Simulation summary

* Hf4Ti2CN5 (P1), neutral Hf vacancy (V(Hf)) (site 2 of 4), 24-site supercell: r²SCAN+SOC average DOS within approximately ±0.4 eV of the Fermi level 0.270 states/eV per atom
* La2Rh2Au (P2/m): r²SCAN+SOC average DOS within approximately ±0.4 eV of the Fermi level 0.581 states/eV per atom
* AuCu2Zn (Pmm2), Ag-for-Zn substitution (Ag(Zn)), 1-in-8 replacement: vdW-DF2 average DOS within approximately ±0.4 eV of the Fermi level 0.282 states/eV per atom
* MgLa3Bi5 (P6_3/mcm): r²SCAN+rVV10 average DOS within approximately ±0.4 eV of the Fermi level 0.549 states/eV per atom
* Sc2Cu2Bi (P4/mbm), neutral Sc antisite on the Bi site (Sc(Bi)), 30-site supercell: PBEsol average DOS within approximately ±0.4 eV of the Fermi level 0.685 states/eV per atom
* WAlN2 (P3m1), neutral N self-interstitial (N(i)), 32-site supercell: PBEsol average DOS within approximately ±0.4 eV of the Fermi level 0.228 states/eV per atom
* Zr3V2C5 (R-3m), neutral C vacancy (Vac(C)) (next to 6 V), 40-site supercell: r2SCAN average DOS within approximately ±0.4 eV of the Fermi level 0.310 states/eV per atom
* Sn2AsTe (R-3m), I substituting for Te, 1 in 7: BLYP average DOS within approximately ±0.4 eV of the Fermi level 0.462 states/eV per atom